DFT results

| Crystal | Symmetry | System | Method | Proportion of lattice thermal conductivity due to interband phonon tunnelling at room temperature (Boltzmann transport, HSE06, modified mass for one element) [%] | 4ph share of the total scattering rate of heat-carrying phonons at room temperature (HSE06 phonon BTE, mass substitution on one element) [%] | Phonon mean free path at 50% cumulative lattice thermal conductivity at room temperature (BTE, HSE06, one element's mass changed) [nm] | κ_L along a at room temperature (HSE06 BTE, one element's mass changed) [W m⁻¹ K⁻¹] | κ_L along b at room temperature (BTE, HSE06, one element's mass modified) [W m⁻¹ K⁻¹] | HSE06 phonon thermal conductivity in the c direction at room temperature from the Boltzmann transport equation with the mass of one atomic species changed [W m⁻¹ K⁻¹] |
|---|---|---|---|---|---|---|---|---|---|
| stishovite (SiO2) | P42/mnm | temperature: 300, grain: 20, mass of: Si, mass: 103.3 | Boltzmann equation in the hybrid HSE06, with Si's mass set to 103.3 | 0.34 | 2.3 | 70.8 | 50.71 | 50.71 | 86.81 |
| monoclinic Ca3Ga2P4 | C2/c | temperature: 300, mass of: Ca, mass: 11.6 | Boltzmann equation in the hybrid HSE06, with Ca's mass set to 11.6 | 12.74 | 9.7 | 33.6 | 2.57 | 2.67 | 2.08 |
| Mg2SnGeN4 | Pmn21 | temperature: 300, grain: 20, mass of: Ge, mass: 24.3 | Boltzmann equation in the hybrid HSE06, with Ge's mass set to 24.3 | 0.33 | 2.0 | 478.6 | 55.04 | 41.94 | 51.66 |
| tetragonal MgCdGe2P4 | I-4 | temperature: 300, grain: 20, mass of: Cd, mass: 24.3 | Boltzmann equation in the hybrid HSE06, with Cd's mass set to 24.3 | 0.56 | 7.3 | 244.8 | 23.12 | 23.12 | 26.53 |
| orthorhombic Ag2O3 | Fdd2 | temperature: 300, mass of: O, mass: 108.0 | Boltzmann equation in the hybrid HSE06, with O's mass set to 108 | 2.23 | 4.1 | 90.2 | 11.82 | 11.25 | 6.14 |
| cubic GeSi7 | P-43m | temperature: 300, mass of: Ge, mass: 28.1 | Boltzmann equation in the hybrid HSE06, with Ge's mass set to 28.1 | 1.00 | 7.0 | 609.5 | 146.98 | 146.98 | 146.98 |
| Sr4SnN4 | P-1 | temperature: 300, mass of: Sn, mass: 300.0 | Boltzmann equation in the hybrid HSE06, with Sn's mass set to 300 | 11.09 | 7.0 | 30.2 | 3.10 | 2.53 | 2.37 |
| cubic pyrochlore Y2Ge2O7 | - | temperature: 300, grain: 20, mass of: O, mass: 69.5 | Boltzmann equation in the hybrid HSE06, with O's mass set to 69.5 | 16.31 | 8.4 | 15.0 | 5.34 | 5.34 | 5.34 |
| dolomite-type CaSn(BO3)2 | - | temperature: 300, mass of: Sn, mass: 91.2 | Boltzmann equation in the hybrid HSE06, with Sn's mass set to 91.2 | 2.29 | 4.3 | 42.5 | 13.19 | 13.19 | 7.56 |
| orthorhombic MgGeN2 | - | temperature: 300, mass of: Ge, mass: 28.1 | Boltzmann equation in the hybrid HSE06, with Ge's mass set to 28.1 | 0.50 | 2.2 | 223.1 | 76.68 | 77.37 | 79.46 |
| PtSO4 | C2/c | temperature: 300, mass of: Pt, mass: 106.4 | Boltzmann equation in the hybrid HSE06, with Pt's mass set to 106.4 | 1.88 | 22.8 | 64.6 | 14.45 | 9.67 | 11.94 |
| zinc-blende CdS | F-43m | temperature: 300, mass of: Cd, mass: 300.0 | Boltzmann equation in the hybrid HSE06, with Cd's mass set to 300 | 1.00 | 23.0 | 284.0 | 10.80 | 10.80 | 10.80 |
| orthorhombic CdAsP | I212121 | temperature: 300, mass of: Cd, mass: 48.0 | Boltzmann equation in the hybrid HSE06, with Cd's mass set to 48 | 1.75 | 7.1 | 54.1 | 9.41 | 4.70 | 5.44 |
| rhombohedral Mg4HgS5 | R3m | temperature: 300, mass of: Hg, mass: 24.3 | Boltzmann equation in the hybrid HSE06, with Hg's mass set to 24.3 | 1.84 | 22.5 | 43.7 | 15.67 | 15.67 | 9.35 |
| SrB4O7 | Pmn21 | temperature: 300, grain: 20, mass of: Sr, mass: 16.0 | Boltzmann equation in the hybrid HSE06, with Sr's mass set to 16 | 2.08 | 4.7 | 61.1 | 17.84 | 23.19 | 24.98 |
| monoclinic Ga4Al2O9 | C2/m | temperature: 300, mass of: Al, mass: 69.7 | Boltzmann equation in the hybrid HSE06, with Al's mass set to 69.7 | 4.99 | 3.8 | 101.1 | 13.93 | 20.02 | 16.30 |